First-principles data

We ran DFT-PBEsol on Cu2AuLa (R3m) and found that its minimum optical phonon frequency ω_min at the Γ point (imaginary modes negative) is 79.12 cm-1. We ran DFT (LDA) on La6MoO12 (R-3) (+1.5% biaxial strain in the (10-10) plane, other dimensions held) and found that its calculated bandgap energy is 2.51 eV. When ordered Hf0.75Ti0.25C (Pmmm) is calculated with DFT-HSE06 (remark: doubtful: it includes the strain energy of another functional's geometry), the ΔE_f is -1.00 eV per atom. We ran DFT-r2SCAN on AlSc2La2N5 (R3m) and found that its minimum optical phonon frequency ω_min at the Γ point (imaginary modes negative) is -174.6 cm-1. We ran DFT-r2SCAN on Pt4RuTa (F-43m) and found that its ΔE_f is -0.04 eV per atom. When Zn4AsPN6 (Cm) is calculated with DFT-r2SCAN, the average volume per atom is 11.0 Å³ per atom. We ran DFT (LDA) on ZrSc2Al2 (I4/mmm) (remark: doubtful: it includes the strain energy of another functional's geometry) and found that its ΔE_f is -0.18 eV per atom. When AlLu3O (Pm-3m) is calculated with DFT-r2SCAN, the average volume per atom is 19.1 Å³ per atom.